Simulation summary

Crystal	Symmetry	Case	Theory	Remark	Result
Sc3Cu4Si2	P-62m	(10-10) surface, 21.9 Å film	PBEsol	-	electron work function 3.51 eV
TaHf4VC6	P1	-	r2SCAN	-	near-Fermi-level density of states (DOS, window half-width ≈ 0.4 eV) 0.302 states/eV per atom
ScLaC	Pmmn	-	PET-OMat-S (machine-learned potential)	without LO-TO splitting	top zone-centre optical mode 431 1/cm
In8AuY2	P4/mmm	-	r2SCAN	-	a-axis length 4.726 Å; c lattice constant 12.05 Å